DFT results

When P6/mmm TaB2(0001) on Pnma LaGaO3(110) is calculated with r2SCAN+rVV10, the shortest interatomic distance across the interface is 1.92 Å and the dipole potential step across the interface is 1.45 eV.
When a VN(100) [Fm-3m]/Co2Si(001) [Pnma] junction is calculated with r2SCAN+rVV10, the interfacial work of separation is 2.47 J m⁻², the shortest interatomic distance across the interface is 1.85 Å and the contact potential difference is -1.14 eV.